DFT results

r2SCAN+rVV10 shifted to the HSE06 gap predicts that AsS in C2/m has a refractive index in the long-wavelength limit of 2.78, a high-frequency dielectric constant of 7.72, an index of refraction at 589 nm of 3.08, a Δn(λ → ∞) of 0.406, a birefringence (λ = 589 nm) of 0.744 and a photon energy at which the direct absorption coefficient reaches 1 μm⁻¹ of 1.69 eV. When AsS (realgar, P21/c) is measured, the refractive index is 2.684 (at 589 nm, biaxial crystal) and the size of the birefringence is 0.166 (at 589 nm).

r2SCAN shifted to the HSE06 gap gives O3PTl2 in Pbca a refractive index in the long-wavelength limit of 2.12, a high-frequency dielectric constant of 4.48, an index of refraction at 589 nm of 2.21, a Δn(λ → ∞) of 0.053, a birefringence (λ = 589 nm) of 0.067 and an Abbe number of 16.

r2SCAN shifted to the HSE06 gap predicts that Li6Nb2O7 in P-1 has a refractive index in the long-wavelength limit of 2.17, a high-frequency dielectric constant of 4.70, an index of refraction at 589 nm of 2.21, a Δn(λ → ∞) of 0.546, a birefringence (λ = 589 nm) of 0.556 and a photon energy at which the direct absorption coefficient reaches 1 μm⁻¹ of 1.52 eV.

r2SCAN+rVV10 shifted to the HSE06 gap predicts that Cl6CsRb5 in C2/m has a refractive index in the long-wavelength limit of 1.55, a high-frequency dielectric constant of 2.40, an index of refraction at 589 nm of 1.57, a Δn(λ → ∞) of 0.000, a birefringence (λ = 589 nm) of 0.000 and an Abbe number of 50.

r2SCAN shifted to the HSE06 gap + SOC gives BaCaO7Pa2 in I-4m2 a refractive index in the long-wavelength limit of 1.89, a high-frequency dielectric constant of 3.59, an index of refraction at 589 nm of 1.93, a Δn(λ → ∞) of 0.040, a birefringence (λ = 589 nm) of 0.040 and an Abbe number of 38.

r2SCAN shifted to the HSE06 gap gives CoIO6Rh in P-31c a refractive index in the long-wavelength limit of 2.38, a high-frequency dielectric constant of 5.68, an index of refraction at 589 nm of 2.52, a Δn(λ → ∞) of 0.274, a birefringence (λ = 589 nm) of 0.333 and a photon energy at which the direct absorption coefficient reaches 1 μm⁻¹ of 3.14 eV.

r2SCAN shifted to the HSE06 gap predicts that O8P2Rb3Sc in P-3m1 has a refractive index in the long-wavelength limit of 1.64, a high-frequency dielectric constant of 2.69, an index of refraction at 589 nm of 1.66, a Δn(λ → ∞) of 0.020, a birefringence (λ = 589 nm) of 0.021 and an Abbe number of 61.

r2SCAN+U shifted to the HSE06 gap predicts that Mn2O8Sr3 in R-3m has a refractive index in the long-wavelength limit of 2.01, a high-frequency dielectric constant of 4.04, an index of refraction at 589 nm of 2.07, a Δn(λ → ∞) of 0.028, a birefringence (λ = 589 nm) of 0.031 and an Abbe number of 21.

r2SCAN+rVV10 shifted to the HSE06 gap gives H8I6N2Pt in Fm-3m a refractive index in the long-wavelength limit of 2.48, a high-frequency dielectric constant of 6.13, an index of refraction at 589 nm of 3.21, a photon energy at which the direct absorption coefficient reaches 1 μm⁻¹ of 1.65 eV, a calculated blueshift of the absorption onset from the bandgap of 0.73 eV and a photon energy at which the direct absorption coefficient reaches 10 μm⁻¹ of 2.03 eV.

r2SCAN shifted to the HSE06 gap predicts that AuF9K3Li2 in C2/m has a refractive index in the long-wavelength limit of 1.63, a high-frequency dielectric constant of 2.67, an index of refraction at 589 nm of 1.84, a Δn(λ → ∞) of 0.031, a birefringence (λ = 589 nm) of 0.334 and a photon energy at which the direct absorption coefficient reaches 1 μm⁻¹ of 2.08 eV.

r2SCAN shifted to the HSE06 gap predicts that Hf2ON2 in P1 has a refractive index in the long-wavelength limit of 2.52, a high-frequency dielectric constant of 6.35, an index of refraction at 589 nm of 2.63, a Δn(λ → ∞) of 0.142, a birefringence (λ = 589 nm) of 0.168 and an Abbe number of 18.

r2SCAN+rVV10 shifted to the HSE06 gap gives ClCu2HgI3 in Cm a refractive index in the long-wavelength limit of 2.40, a high-frequency dielectric constant of 5.78, an index of refraction at 589 nm of 2.67, a Δn(λ → ∞) of 0.367, a birefringence (λ = 589 nm) of 0.638 and a photon energy at which the direct absorption coefficient reaches 1 μm⁻¹ of 1.49 eV.